HSE06-D3(BJ) on r2SCAN+rVV10 geometries gives a MoSSe homobilayer stacked AbA AbA, atomic sequence Se-Mo-S-S-Mo-Se from the bottom (strain: +2% biaxial, stacking order: bottom → top, anions: uppercase) (remark: not checked against measurements; sensitive to the layer spacing, which this method didn't relax) a relative stacking energy (AbA BcB set to zero) of 131.85 meV per unit cell.
LDA gives a parallel bilayer of H-WTe2 in AbA AbA stacking (registry given bottom first, anions in caps) (remark: not checked against measurements) a relative stacking energy (AbA BcB set to zero) of 85.43 meV per unit cell and a vertical distance between the nearest atomic planes of adjacent layers of 4.206 angstrom.
r2SCAN+rVV10 predicts that a bilayer of WSSe (Se-W-S from the bottom) on WSSe (S-W-Se from the bottom) with its upper layer shifted 1/6 of the cell's long diagonal from AbA AbA stacking (at +4% biaxial strain, sites lettered from the bottom, anions in capitals, AbA BcB is at 1/3) (remark: not checked against measurements) has a relative stacking energy (AbA BcB set to zero) of 45.47 meV per unit cell, a vertical distance between the nearest atomic planes of adjacent layers of 3.633 angstrom and a potential step (top vacuum minus bottom vacuum) of -7.9 mV.